We ran r2SCAN+U+rVV10 on K2TiF6 (#164) and found that its hole mass in the lightest direction is 6.97 mₑ, its hole mass in the heaviest direction is 12.15 mₑ, its distance from the holes' edge to the other spin's is 0.00 eV and its holes' distance to the next band at their edge is 0.14 eV.